Calculated properties

Li2CdSnTe4 [I-4] was studied in r²SCAN with spin-orbit coupling, where its spin-orbit split-off energy Δ_SO (r2SCAN) equals 0.821 eV, its r²SCAN spin-splitting energy ΔE at the VBM equals 1 meV, its r2SCAN Rashba coefficient α_R at the valence band maximum equals 0.10 eV Å, its fraction of the valence-band-edge spin texture along a single axis (r2SCAN) equals 50 % and its overall proportion of VBM spin polarization along one axis from r2SCAN equals 50 %.

Within r²SCAN with spin-orbit coupling, CaLu2Se4 [#10] is found to have a spin-orbit split-off energy Δ_SO (r2SCAN) of 0.428 eV, a r²SCAN spin-splitting energy ΔE at the VBM of 0.000 meV, a r2SCAN Rashba coefficient α_R at the valence band maximum of 0.00 eV Å, a conduction-band-edge spin splitting calculated with r²SCAN of 0.000 meV and a r2SCAN Rashba coefficient α_R at the CBM of 0.00 eV Å.